First-principles data

single W atom adsorbed on Au(111) at a biaxial strain of −3% by transition-state theory on RPBE with r²SCAN+rVV10's prefactor (remark: not checked against measurements; the adatom is metastable, as it's lower once it enters or rearranges the surface; the prefactor is assumed, and may be tenfold off) → Γex per path for adatom exchange with a surface atom at 25 °C 4.7e+09 s⁻¹, Γex per path for adatom exchange with a surface atom at 100 °C 1.6e+10 s⁻¹, Γex per path for adatom exchange with a surface atom at 250 °C 6.1e+10 s⁻¹
monoclinic ZrO2 (space group P21/c), La on Zr's site next to Nb on Zr's site, in its lowest form at each charge by HSE (remark: not checked against measurements) → relaxation volume of the defect with charge 0 10.0 Å3, slope of the defect formation energy versus biaxial strain in the (001) plane (tensile positive) for charge state 0 -146 meV/%, formation energy change per unit tensile strain under [100] uniaxial stress, defect charge 0 -52 meV/%
cubic MgO (space group Fm-3m, no. 225), nitrogen–lithium defect pair (N_O–Li_Mg), charge +3, Cs symmetry, local vibrational mode: the 3rd highest of 3, shared by the defect's Li and N by PBEsol at r²SCAN's lattice (remark: its lab check passed, but had no case like this) → harmonic wavenumber ν̃ 747 cm-1
a single Cu adatom on Al(111) with Bi in a quarter of its top layer by r²SCAN+rVV10 (remark: the adatom is metastable, as it's lower once it enters or rearranges the surface; the adatom is partly embedded, or the surface buckles under it; the added element's arrangement is assumed) → d_min(adatom–Al) at the lowest-energy adsorption site 2.40 Å, adatom height at the lowest-energy site, relative to the outermost atom of the clean surface 0.53 Å, Bader charge at the preferred adsorption site -0.92 e, magnitude of the adatom's Hirshfeld magnetic moment (spin only) at the lowest-energy site 0.00 μB
4H-SiC, germanium–boron defect pair (Ge_Si–B_C), 4H polytype, charge 0, spin 1/2, on the hexagonal site of Si and the quasi-cubic site of C, about C1 symmetry, nucleus: C with 4 Si at 1.89 Å, 6.2 Å from the atom with the most spin by HSE → principal ¹³C hyperfine coupling constant of smallest magnitude -0.83 MHz, ¹³C hyperfine tensor eigenvalue with the second-largest absolute value -0.90 MHz, largest-magnitude principal component of the carbon-13 HFC tensor 19.9 MHz, core spin-polarisation contribution to the ¹³C Fermi contact term -7.95 MHz
hydrated F⁻ cleaving the Si-Si bond of SiH3-SiH3, a cluster model of silicon, 1 further explicit water, etchant at 1 mol/L, associative path by r²SCAN-D4/SMD//B3LYP-D4 (remark: this method missed its lab check; in ωB97M-V/SMD it lies below a neighboring minimum, so is no barrier from that side; with so few waters the separated reactants lie too high, so the etchant seems too reactive) → first transition-state free energy referenced to the reactants at infinite separation (silicon–fluorine bond formation, 25 °C) 18.2 kJ mol⁻¹
otherwise H-covered AlN(0001), reaction SiH2Cl2(g) + NH2* → NH(SiH2Cl)* + HCl(g) (exchange with a surface group; the molecule's Si atom gives one of its own H atoms to the leaving group, and takes the surface's) at a surface Al atom, H on three top atoms in four, a neighbouring Al bears H, 1.00 nm² cell by r²SCAN+rVV10 (remark: the surface rearranged as it relaxed) → reaction-induced change in the cell's outward surface dipole, with any gaseous byproduct removed, relative to the surface before the step 0.15 e Å
additional tin atom in the amorphous Si4O5N2 matrix, Fermi level at mid-gap by r²SCAN (remark: not checked against measurements; a learned potential made the glass; no lower charge was tried) → minimum-energy charge state q 0.00 e